Simulation summary

GaAl3P3Sb (Amm2), on the lattice of GaAl3P3As by N12-SX -> computed E_gap 0.86 eV
monoclinic CsRbH₄N₂ (Pm), +3% (001) biaxial strain by DFT-HSE06 -> computed E_gap 3.23 eV
C15 RbBi₂ by DFT-PBEsol -> computed E_gap 0.00 eV; vs experiment: band gap 0 eV (a metal, no gap)
monoclinic PtSeSO₈ (Cm), +1.6% (010) biaxial strain by HISS -> computed E_gap 4.54 eV
CdI2-type NiO₂, -0.8% uniaxial strain parallel to [11̄00] by HSE06+D3 -> computed E_gap 2.68 eV
IrCu2Al (F-43m) by HSE12s -> computed E_gap 0.00 eV
monoclinic AlGaV₂O₈ (Cm) by DFT-PBEsol -> computed E_gap 2.30 eV
Ni3Cu2Ge (Cmmm) by HSEsol -> computed E_gap 0.00 eV